Simulation summary

According to r2SCAN meta-GGA, GaAlO2 in Pna21 has a mean atomic volume of 14 A^3/atom.

At the r2SCAN meta-GGA level, Li3Cd2SbO6 in Fddd shows an optical dielectric constant calculated with r2SCAN of 4.02.

According to r²SCAN+rVV10, Cs6SbTe5O11F7 in P-1 has a density of 4.82 g/cm3, a decomposition energy (negative if stable) of 21 meV per atom and a cohesive energy (E_coh) of 3.85 eV per atom.

According to r²SCANh, LiNb6O12 in C2/c has a calculated electronic band gap of 0.0 eV.

At the r²SCAN+rVV10 level, interstitial Ag in Mg6GeSe8 in Fm-3m (remark: may include the filling of a band) shows an Ag binding energy (one added atom) of 0.20 eV.

According to r²SCANh, Ca2PbSn(SO4)6 in R3 has a formation energy of -1.7 eV per atom.

At the r2SCAN meta-GGA level, BaLuHO2 in P212121 shows a G of 49 GPa and a modulus of elasticity of 123 GPa.

At the HSE06 hybrid DFT level, α-NaAlO2 in R-3m shows a mean atomic volume of 9 A^3/atom.

At the r2SCAN meta-GGA level, a (1 0 2)-oriented ZrAu surface in P4mm shows a surface energy σ of 1.6 J/m2.

According to r²SCAN+rVV10, Rh2Bi in P63/mmc has a density of 13.60 g/cm3, a decomposition energy (negative if stable) of 173 meV per atom, a cohesive energy (E_coh) of 4.69 eV per atom and a density of states at the Fermi level of 0.77 per eV per atom.

At the r2SCAN meta-GGA level, double perovskite Ba2ScNbO6 shows a formation energy of -3.4 eV per atom.

At the r²SCAN+rVV10 level, a (0 1 0)-oriented Zn3BeTe4 surface in Pmn21 shows a surface energy σ of 0.4 J/m2.